DFT results

Calculations on an yttrium–magnesium defect pair (YAl–MgAl) in wurtzite AlN (charge +1, spin 1, about C1 symmetry, nucleus: Al with 4 N at 1.86 to 1.90 Å, 3.66 Å from the atom with the most spin) with HSE (remark: the isotropic part lacks core polarization) yield a ²⁷Al Fermi contact coupling A_iso of -13.5 MHz and a ²⁷Al dipolar hyperfine coupling b (A∥ = a_iso + 2b) of 0.42 MHz.